Within DFT-r2SCAN, hexagonal ZrAgAl (P-6m2, #187) (+1.5% [0001] uniaxial strain, lateral dimensions fixed) is found to have a min. optical phonon freq. at Γ (imag. as negative) of 106.8 cm^-1.
Within DFT-r2SCAN, tetragonal Li2CdSnS4 (I-42m, #121) is found to have a heat of formation of -1.03 eV/atom.